Computed values

Formula, Symmetry, Case, Method, Calculated electronic band gap of the surface [eV]
UTe4Br5, P-1, "(001) surface plane, Br-terminated, with Br and Br beneath", r2SCAN+rVV10, 0.94
ScIn(BO3)2, R-3, "(10-14) surface plane, terminated by half a layer of O, with half a layer of O and ScInB2O2 beneath", r²SCAN, 3.89
LiSrSb, Pnma, "(001) surface plane, Sr-terminated, with Sb beneath", r2SCAN+rVV10, 0.73
α-PbO2-type titanium(IV) oxide, -, "(110) surface plane, O-terminated, with Ti beneath", r²SCAN, 2.89
SrSn4Te5, Immm, "(105) surface, ending in SrSn4Te5 over SrSn4Te5", r2SCAN+rVV10, 0.50
silver gallate, Pna21, "(010) surface plane, O-terminated, with AgGa beneath", r²SCAN, 0.61
beta-divanadium pentoxide, -, "(001) surface plane, terminated by half a layer of O, with O beneath", r2SCAN+rVV10, 1.80
Na3Th(PO4)(P2O7), P-1, "(001) surface, ending in half a plane of O over Na", r²SCAN, 5.00
SrAgVO4, P21/m, "(010) surface, ending in O over SrAgVO2", r²SCAN, 2.78
SrGeS3, C2/m, "(100) surface plane, Sr-terminated, with 2 S beneath", r2SCAN+rVV10, 1.89
SnP2N4, Cmm2, "(100) surface plane, terminated by half a layer of Sn4N4, with 4 P beneath", r²SCAN, 2.58
hexagonal gadolinium(III) hydride, P-3c1, "(10-10) surface plane, GdH3-terminated, with H beneath", r²SCAN, 0.30
LaMn4O(BO3)3, Cm, "(010) surface plane, O-terminated, with B beneath", r2SCAN+U, 1.99
BaMo2O2(P2O7)2, P21/c, "(001) surface plane, terminated by O (out of MoO2), with half a layer of O, half a layer of O2P2, half a layer of O, MoO (out of MoO2) and OP beneath", r2SCAN+U, 1.46
Na2Mg2FeH8, Pbam, "(100) surface plane, terminated by 2 H, with H beneath", r²SCAN, 1.85
GdMoO4, I41/amd, "(101) surface plane, Gd-terminated, with 2 O beneath", r2SCAN+U, 0.89